First-principles data

ZnO(0001) (wurtzite, hydroxylated, 5.6 bridging OH/nm²), surface O atom (bonded to H and Zn, and to Sn of the adsorbate; donating an H bond to O; 0.6 Å above the adsorbate-free surface's top heavy atom) beside the adsorbed product of the step O-SnMe(NMe2)2* + H2O → O-SnMe(NMe2)(OH)* + HNMe2 (earlier: SnMe(NMe2)3 binds at O-H and loses NMe2 as HNMe2), adsorbate coverage of 0.92 per nm²; r2SCAN+rVV10 (remark: the slab has an unscreened polarization field; the product may have lower forms); bonded O–H distance: 0.98 Å; bonded O–Zn distance: 2.04 Å; O(surface)-Sn(adsorbate) bond distance: 2.13 Å; H-to-acceptor separation in the H bond donated to oxygen: 1.94 Å